DFT results

crystal & symmetry & system & theory & mean distance to the nearest neighbour [Å] & distance between the film's outermost nuclei [Å] & shortest distance between two atoms [Å] \\
\hline
TiTaS2 & Imm2, #44 & (1 0 0) surface plane, 8.2 Å thick & DFT (PBE) & 2.454 & 6.987 & 2.410 \\
FeCoNi & Imm2, #44 & (0 1 0) surface plane, 5.3 Å thick & DFT (PBEsol) & 2.435 & 3.480 & 2.426 \\
Al4PAs3 & Cm & (010) surface, 4.0 Å film & DFT (PBE) & 2.369 & 2.601 & 2.304 \\
NiSeS & P21/c, #14 & (0 0 1) surface plane, 5.7 Å thick & DFT (PBEsol) & 2.269 & 4.513 & 2.177 \\
GaInO3 & R-3, #148 & (0001) surface plane, 18.8 Å thick & DFT (PBEsol) & 1.986 & 16.71 & 1.918 \\
6H-ZnS & - & (10-10) surface plane, 11.1 Å thick & DFT (PBE) & 2.267 & 10.50 & 2.103 \\
alpha-quartz SiO2 & - & (0001) surface plane, 5.5 Å thick & DFT (PBE) & 1.591 & 4.704 & 1.533 \\
CaFCl & P63/mmc, #194 & (11-20) surface plane, 5.9 Å thick & r2SCAN meta-GGA & 2.376 & 4.322 & 2.118 \\